First-principles data

According to PBEsol, NaIn2Cl3 in Immm (remark: without LO-TO splitting) has a top optical phonon of 176 cm-1.
According to rigid-ion Morse (force field), MgSnSi<sub>2</sub>O<sub>7</sub> in C2 (remark: without LO-TO splitting) has a top optical phonon of 1002 cm-1.